Relaxed structures from a DFT study of the gas-phase protolysis InF2I + HI → InFI2 + HF

They can include metastable forms and fragments. Learned potentials proposed many of the starting structures.

The products' complex (2 F, 1 H, 2 I and 1 In atoms, singlet), relaxed in ωB97X-D3(BJ):
6
pbc="F F F"
In 0.465 0.493 -0.029
F -1.143 -1.024 0.764
F -0.338 -0.746 -1.417
I 2.742 -0.324 0.864
I -0.644 2.82 0.021
H -1.082 -1.219 -0.203

The reactants' complex (2 F, 1 H, 2 I and 1 In atoms, singlet), relaxed in ωB97X-D3(BJ):
6
pbc="F F F"
In 0.785 -0.3 -0.012
F 0.695 1.647 -0.189
F 0.954 -1.179 -1.737
I 1.574 -1.443 2.168
I -2.139 -0.147 0.017
H -1.87 1.421 -0.247
